First-principles data

r2SCAN+rVV10 run on α-cristobalite SiO₂(101) surface with 4.9 single silanol groups per nm², loss peak (mostly the bend of OH bonded to Hf and Si) in the infrared difference spectrum (after less before, reacting groups only, field normal to the surface, 20 cm-1 line width) of the step O-HfI3* + H → O-HfI2* + HI (earlier: HfI4 binds at O-H and loses I as HI), in-plane cell area of 1.6 nm² (remark: not checked against measurements; the product may have lower forms) finished: IR intensity loss per cell (equivalent single line of the same peak height) = 120 km/mol